DFT results

| formula | symmetry | case | method | remark | ²⁹Si HFC A$_{xx}$ (principal value of smallest magnitude) [MHz] | median-magnitude eigenvalue of A(²⁹Si) [MHz] | largest-magnitude principal component of A(²⁹Si) [MHz] |
|---|---|---|---|---|---|---|---|
| diamond cubic Si | Fd-3m | vacancy of Si, charge -1, spin 1/2, about C2v symmetry, nucleus: Si with 4 Si at 2.36 to 2.37 Å, 6.12 Å from the atom with the most spin, mean of 2 alike | HSE06 hybrid DFT | not the lowest state that a search found; the ground state is unsure; the isotropic part lacks core polarization | -7.77 | -8.05 | -13.3 |
| 4H-SiC | - | (v$_\text{C}$–Si$_\text{C}$) defect complex, 4H polytype, charge +1, spin 1/2, on the quasi-cubic site of C and the quasi-cubic site of C, about C1 symmetry, nucleus: Si with 3 C at 1.84 to 1.88 Å, with the most spin | HSE06 hybrid DFT | the isotropic part lacks core polarization | -96.7 | -98.7 | -171 |